{"formula": "WMo", "sg": "Cmme", "case": "+0.8% biaxial strain in the (001) plane", "xc": "SevenNet-0 (machine-learned potential)", "remark": "without LO-TO splitting", "highest zone-center phonon [cm-1]": 156}
{"formula": "LaScTiBiO6", "sg": "Pm", "case": "at 6 GPa", "xc": "RPBE", "remark": "doubtful", "density of states within about 0.2 eV of the Fermi level [states/eV per atom]": 0.044}